Computed values

gaseous CoCp(NMe3), name: (cyclopentadienyl)(trimethylamine)cobalt | ωB97M-V//ωB97X-D3(BJ) (remark: not checked against measurements; the ion is at best metastable) | anion vertical detachment energy (the anion is in loosely held pieces) 0.76 eV